DFT results

formula & space group & functional & average interband contribution to Im(ε) in the 800–2500 nm range \\
\hline
La$_2$MoC$_2$ & Pnma, no. 62 & r2SCAN & 22 \\
Y$_2$RhIrGa$_2$ & Pmc2$_1$, no. 26 & r2SCAN & 29 \\